{"formula": "W3Ag2", "sg": "C2/m", "case": "(110) surface, 8.4 Å film", "xc": "r2SCAN meta-GGA", "calculated band gap Eg [eV]": 0.00}
{"formula": "VNi3Se4", "sg": "P-43m", "case": "neutral Se vacancy, supercell size: 32 atoms", "xc": "r2SCAN meta-GGA", "average outward movement of the atoms coordinating the defect site [Å]": 0.020, "largest displacement of a host atom [Å]": 0.313}